At the r2SCAN+rVV10 level, Tl2OsBr6 (I4/mmm, No. 139) shows a mass density of 6.79 g/cm³.

At the r²SCAN level, Fe5Rh4Pd (P4/mmm, No. 123) shows a mass density of 9.80 g/cm³.

At the r²SCAN level, Sr2Mg4Zn3Al (P-4m2, No. 115) shows a mass density of 3.35 g/cm³.

According to r²SCAN, InTi4Se8 (F-43m) has a mass density of 5.13 g/cm³.